Computed values

r2SCAN+D3(BJ)-ATM gives orthorhombic GaNZr₃ (space group Cmcm, #63) (remark: doubtful: it includes the strain energy of another functional's geometry) a formation energy of -1.2 eV per atom.
SCAN+rVV10 predicts that monoclinic BaInPt₂Sn (space group P2₁/m, #11) (remark: doubtful: it includes the strain energy of another functional's geometry) has a formation energy of -0.9 eV per atom.
r2SCAN+SOC gives rhombohedral C₇Hf₃Ti₄ (space group R3̄m, #166) (remark: doubtful: it includes the strain energy of another functional's geometry) a formation energy of -1.0 eV per atom.
r2SCAN gives La3In2Ga (space group P-3m1) a formation energy of -0.6 eV per atom.
HSE06 predicts that CrAg8 (space group I4/mmm) (remark: doubtful: it includes the strain energy of another functional's geometry) has a formation energy of 0.0 eV per atom.
MACE-MPA-0 (machine-learned potential) gives tetragonal Ag₂CdMg₃Sc₆ (space group I4mm, #107) a formation energy of -0.2 eV per atom.
r2SCAN predicts that tetragonal Ga₄Mo₂Zr (space group I4/mmm, #139) has a formation energy of -0.3 eV per atom.
r2SCAN+SOC predicts that tetragonal Na₃S₄Ta (space group I4̄2m, #121) (remark: doubtful: it includes the strain energy of another functional's geometry) has a formation energy of -1.3 eV per atom.
PET-MAD-S 1.6 (machine-learned potential) gives orthorhombic IrV₅ (space group Cmmm, #65) a formation energy of -0.3 eV per atom.
TM gives BeZn3Te4 (space group I-42m) (remark: doubtful: it includes the strain energy of another functional's geometry) a formation energy of -0.3 eV per atom.
PBEsol+D3(BJ) predicts that monoclinic GaIn₅Se₅Te (space group Cm, #8) (remark: doubtful: it includes the strain energy of another functional's geometry) has a formation energy of -0.4 eV per atom.
r2SCAN+D3(BJ)-ATM gives BaBe2ZnB2O6F2 (space group P-3) a formation energy of -3.0 eV per atom.